According to PET-OMat-S (machine-learned potential), CoNiGeSi [Pmm2] (remark: doubtful: it relaxed to a cell whose proportions differ from the given one's by over 8%) has a min. optical phonon freq. at Γ (imag. as negative) of 143.1 cm-1.
At the MACE-MPA-0 (machine-learned potential) level, Al4PAs2Sb [R3m] shows a min. optical phonon freq. at Γ (imag. as negative) of 52.43 cm-1.
At the DFT (PBEsol) level, In2GaAl2As5 [R3m] shows a min. optical phonon freq. at Γ (imag. as negative) of 34.64 cm-1.
According to PET-OMat-S (machine-learned potential), Si3GeSn2 [Imm2] has a min. optical phonon freq. at Γ (imag. as negative) of 53.81 cm-1.
At the SevenNet-0 (machine-learned potential) level, BiSi2NbO8 [I-4m2] shows a min. optical phonon freq. at Γ (imag. as negative) of 96.35 cm-1.
At the PET-OMAD-S (machine-learned potential) level, TiVSi4 [Amm2] shows a min. optical phonon freq. at Γ (imag. as negative) of 178.6 cm-1.
According to MACE-MPA-0 (machine-learned potential), Co5Ge2Si3 [P4/mmm] has a min. optical phonon freq. at Γ (imag. as negative) of 25.03 cm-1.
At the MEAM (force field) level, PtCu4 [Immm] shows a min. optical phonon freq. at Γ (imag. as negative) of 81.02 cm-1.